Simulation summary

With LAK on r2SCAN geometries, we obtain for an O atom (bonded to 2 In and 2 Ga; 3.70 Å from the defect) at interstitial H (charge -1; as H on metal; nearest metals Ga at 1.6 Å, Zn at 2.0 Å, Ga at 2.6 Å, Zn at 3.1 Å and In at 3.2 Å) in amorphous InGaZnO4 of low density (5.53 g/cm³) (remark: such values missed their lab check; a learned potential made the glass; usually not the lowest form at this charge) a quadrupole coupling C_Q of ¹⁷O of 3.87 MHz.